Simulation summary

ZnInGeAs3 in Cm, monoclinic by MACE-MPA-0 (machine-learned potential) → bulk modulus 56 GPa
La2ZnPtO6 in R-3, rhombohedral by SCAN0 → calculated widest gap near the Fermi level 4.580 eV, calculated gap between filled and empty levels 4.580 eV
ordered Hf0.25Ti0.75O2 in Immm, orthorhombic by HSE06 → density 5.735 g/cm³, mean distance to the nearest neighbour 1.953 Å, lattice constant a 6.038 Å, lattice constant b 6.540 Å, lattice constant c 6.600 Å, mean distance from Ti to its 6 nearest neighbours 1.963 Å
HfPd6Zn5 in Cmmm, neutral Hf-on-Zn antisite (site 1 of 3), 36-atom cell, from the pure elements by HSE06 (remark: doubtful: it includes the strain energy of another functional's geometry) → defect formation energy 0.60 eV
YLuTa2O8 in C2, monoclinic, Ir_Ta defect (site 1 of 2), 1/4 substitution by r²SCAN → net spin moment of the cell 2 μB, largest spin moment on one atom 1.125 μB
Co2NiCu in P3m1, trigonal, (11-20) surface, t_film = 7.4 Å by vdW-DF-C09 → density of states within about 0.2 eV of the Fermi level 0.977 states/eV per atom, largest spin moment on one atom 1.867 μB
Zr2V3Ru in P63/mmc, (10-10) surface, 9.0 Å film by HSE06 → work function 3.35 eV
Ir4Co2Ru3 in Immm, orthorhombic by PBEsol → density of states within about 0.4 eV of the Fermi level 1.050 states/eV per atom, energy of mixing from Ir4Co5 and Ir4Ru5 in the I4/mmm structure 9.770 meV/atom
Nb2NiAl3 in P63/mmc, (10-10) surface, 8.9 Å film by HSE06 → density of states within about 0.2 eV of the Fermi level 0.422 states/eV per atom
KBa2BiO5 in Immm, orthorhombic, (0 1 0) surface, t_film = 12.9 Å by r²SCAN → electron affinity 3.57 eV
SrCaGe in F-43m, cubic by PET-OMat-S+D3(BJ) (machine-learned potential) → bulk modulus 32 GPa
MgRh2Al in P4/mmm, tetragonal, (1 1 0) surface, t_film = 10.6 Å by PBEsol → density of states within about 0.2 eV of the Fermi level 0.403 states/eV per atom
Ta2WSi2 in P4/mbm, tetragonal by MS1 → density of states within about 0.4 eV of the Fermi level 0.540 states/eV per atom
Tl2O2ClBr in Pmm2, orthorhombic, ultrathin sheet, 2-layer by MS1 (remark: doubtful) → electron affinity 6.68 eV
IrCo2Pt in R-3m, (11-20) surface, 7.9 Å film by r²SCAN → density of states within about 0.2 eV of the Fermi level 0.763 states/eV per atom, spin polarisation near the Fermi level -52.96 %, largest spin moment on one atom 2.216 μB
LaCu4P3 in P4/mmm, tetragonal, O_P defect (4-fold site), 1/12 substitution by WC → density of states within about 0.4 eV of the Fermi level 0.348 states/eV per atom